First-principles data

transition-state theory on optB88-vdW//r2SCAN+rVV10 run on a-Al₂O₃ (7.2 OH/nm²), pyrrole adsorbed, 1.11 nm² cell (remark: not checked against measurements; includes a surface proton's move; one patch of a glass that a learned potential made; the slab has a lower form) finished: Arrhenius desorption activation energy of the intact molecule at 250 °C = 0.93 eV, log10[k_des,mol (s⁻¹)] at 150 °C = 5.5, log10[k_des,mol (s⁻¹)] at 250 °C = 7.6, log10[k_des,mol (s⁻¹)] at 350 °C = 9.0, log10[k_des,mol (s⁻¹)] at 450 °C = 10.0
transition-state theory on HSE06-D3(BJ)//r2SCAN+rVV10 run on dried amorphous SiO2, with strained, exposed Si and 1.4 free OH per nm², MoOCl4 adsorbed, 1.45 nm² cell (remark: not checked against measurements; one patch of a glass that a learned potential made; the slab has a lower form) finished: Arrhenius desorption activation energy of the intact molecule at 250 °C = 0.82 eV, log10[k_des,mol (s⁻¹)] at 150 °C = 7.7, log10[k_des,mol (s⁻¹)] at 250 °C = 9.6, log10[k_des,mol (s⁻¹)] at 350 °C = 10.8, log10[k_des,mol (s⁻¹)] at 450 °C = 11.7
transition-state theory on optB88-vdW//r2SCAN+rVV10 run on bare Ru(0001), tris(tert-butoxy)(hydroxy)silane adsorbed, 1.01 nm² cell (remark: not checked against measurements; crowded by its periodic images) finished: Arrhenius desorption activation energy of the intact molecule at 250 °C = 1.66 eV, log10[k_des,mol (s⁻¹)] at 150 °C = -1.5, log10[k_des,mol (s⁻¹)] at 250 °C = 2.3, log10[k_des,mol (s⁻¹)] at 350 °C = 4.8, log10[k_des,mol (s⁻¹)] at 450 °C = 6.7
transition-state theory on optB88-vdW//r2SCAN+rVV10 run on bare (110) face of tungsten, methoxo(methyl)bis(methylcyclopentadienyl)hafnium adsorbed on a full inhibitor layer of 3-hexyne (bound by hexyne → C6H9* + ½ H2; 3.4 per nm²), 1.48 nm² cell (remark: not checked against measurements; with estimated vibrations) finished: Arrhenius desorption activation energy of the intact molecule at 250 °C = 0.81 eV, log10[k_des,mol (s⁻¹)] at 150 °C = 9.1, log10[k_des,mol (s⁻¹)] at 250 °C = 11.0, log10[k_des,mol (s⁻¹)] at 350 °C = 12.2
transition-state theory on r2SCAN+rVV10 run on amorphous Si3N4 with 4.3 NH2 and 4.3 NH per nm², tetrakis(tert-butoxo)hafnium adsorbed on a full inhibitor layer of acetylacetone (enol) (bound by Hacac + NH2* → C5H7O2* + NH3; 3.4 per nm²), less one molecule per cell,, 1.16 nm² cell (remark: not checked against measurements; crowded by its periodic images; one patch of a glass that a learned potential made; the slab has a lower form; with estimated vibrations) finished: Arrhenius desorption activation energy of the intact molecule at 250 °C = 1.43 eV, log10 of the frequency factor for molecular desorption in s⁻¹ at 250 °C = 23.9, log10[k_des,mol (s⁻¹)] at 150 °C = 6.9, log10[k_des,mol (s⁻¹)] at 250 °C = 10.1, log10[k_des,mol (s⁻¹)] at 350 °C = 12.3